Formula, Space group, Theory, Enthalpy of formation [eV/atom]
Sc₃Rh₂Zn, No. 123, r²SCAN, -0.8
Cs3SrSn2Cl9, P-3m1, r²SCAN+rVV10, -2.0
NaCa₂MoF₈, No. 65, r²SCAN+U, -3.5
Eu₃OsO₇, No. 63, r²SCAN, -2.6
SrNiPt, No. 194, r²SCAN, -0.5
C₁₃H₁₉ClO₃, No. 4, r²SCAN+rVV10, -0.3
SrPdBi₃, No. 31, r²SCAN+rVV10, -0.5
RbNaRuO3, C2/c, r²SCAN, -1.4
ordered RhGe₀.₇₅Si₀.₂₅, No. 6, r²SCAN, -0.6
Y2Fe6Ge3, P-62m, r²SCAN, -0.3
CaBiCoO₅, No. 14, r²SCAN+U, -1.6
V₁₀Mo, No. 12, r²SCAN, 0.0
CsCuMnBr₆, No. 1, r²SCAN+U+rVV10, -1.0
Mn₃TiSb₂(PO₄)₆, No. 1, r²SCAN+U, -2.3
CaYMgAg, No. 99, r²SCAN, -0.2
Hg₃ZrSe₂Cl₆, No. 164, r²SCAN+rVV10, -1.3